Computed values

PET-OMat-S (machine-learned potential) predicts that Ag2GeS3 (Cmc21) has a formation energy of -0.24 eV per atom. Experimentally, Ag2GeS3 (Cmc21) has a formation enthalpy of -198 kJ/mol (298 K, EMF). HSE06 gives BiSn2Ag6Ni3 (P3m1) a formation energy of 0.07 eV per atom.